1. Fe₃Ni₄Pd [Pmma, No. 51]: r²SCAN free-carrier plasma frequency 5.22 eV, root-mean-square Fermi velocity 5.23 ×10⁵ m/s, resistivity–mean free path product (ρλ) 13.4 ×10⁻¹⁶ Ω m², min. plasma freq. 5.03 eV, largest principal plasma frequency 5.52 eV, ρ0λ along the best axis 11.2 ×10⁻¹⁶ Ω m²
2. NbSeS [P6₃mc, No. 186]: HSE06 theoretical band gap Eg 0.60 eV
3. BaCuFeF₇ [C2, No. 5]: r²SCAN+U effective electron mass in the b direction 25 m_e, electron effective mass me* along the c direction 26 m_e
4. CaTi4N6 [Cmcm]: r²SCAN rate of change of the band gap with pressure -12.1 meV/GPa, theoretical band gap volume deformation potential 2.56 eV, theoretical slope of the minimum direct gap vs. ln(V/V0) 0.51 eV, inverse volume compressibility 211 GPa
5. Rb₃AgPu₂O₉ [P3̄m1, No. 164]: r²SCAN net magnetization 0.00 μB/atom
6. Rb₂CdNpO₆ [Fm3̄m, No. 225]: r²SCAN net spin magnetisation including spin-orbit coupling 0.32 μB per formula unit
7. CsCaMnCl5 [C2/c]: r²SCAN+U+rVV10 site-projected magnetic moment of Mn 4.35 Bohr magnetons
8. HfMo₃Fe₈ [P3m1, No. 156]: r²SCAN DOS at the Fermi level 0.63 per eV per atom
9. CaAuZn₃ [Cmcm, No. 63]: r²SCAN free-carrier plasma frequency 5.94 eV, root-mean-square Fermi velocity 7.73 ×10⁵ m/s, resistivity–mean free path product (ρλ) 11.4 ×10⁻¹⁶ Ω m², min. plasma freq. 5.56 eV, largest principal plasma frequency 6.16 eV, ρ0λ along the best axis 10.6 ×10⁻¹⁶ Ω m²
10. Cs₄LiPu₃O₁₂ [I4/m, No. 87]: r²SCAN+U per-atom electron population of the occupied O(2p) states 4.6, barycentre of the filled part of the O 2p band referenced to the valence band edge Ev -2.29 eV
11. Hf₂Rh [I4/mmm, No. 139]: r²SCAN DOS at EF with SOC 0.68 per eV per atom, E_coh (SOC) 6.41 eV atom⁻¹
12. MgIn₁₂Bi₃ [P4/mmm, No. 123]: r²SCAN ΔEf 0.02 eV atom⁻¹